Calculated properties

SnSi2GeO8 (space group No. 2) by rigid-ion Morse (force field) -> shear modulus (Hill average) 137.9 GPa, Young's modulus (Hill average) 354.2 GPa, highest zone-centre vibration of the computed cell 971.1 cm⁻¹, energy of mixing from SnSi3O8 and SnGe3O8 in the C2/m structure 5.588 meV/atom, Poisson's ratio (Hill average) 0.284, longitudinal speed of sound in a polycrystal 9.126 km/s
NiSi (space group No. 59), Zn-for-Ni substitution, 25% Zn-doped, under +0.75% (001) epitaxial strain by LDA (VWN) -> density of states within about 0.4 eV of the Fermi level 0.384 states/eV per atom
CoNi4Al5 (space group Cmmm) by PBEsol -> lattice constant a 4.036 Å, lattice constant b 20.19 Å, lattice constant c 2.857 Å, density 6.114 g/cm³, mean distance to the nearest neighbour 2.465 Å, mean distance from Al to its 8 nearest neighbours 2.473 Å
(10-10) CoMnS2 surface (space group No. 164), film thickness 8.5 Å by PBE -> theoretical band gap 0.00 eV
AlNiLaSb (space group No. 31) by PBE -> volume 22.6 Å³/atom
GaInS2 (space group No. 160), sheet, 2L by PBEsol -> theoretical band gap 1.41 eV
chalcopyrite BeSiAs2 (space group I-42d), Ge substituting for As, 1 in 16 by r2SCAN -> lattice constant a 5.326 Å, lattice constant c 10.72 Å, mean distance from the doped site to its 4 nearest neighbours 2.330 Å, change in volume per atom 0.105 %
Al2TeSe, sheet by r2SCAN (remark: doubtful) -> ionization energy 5.42 eV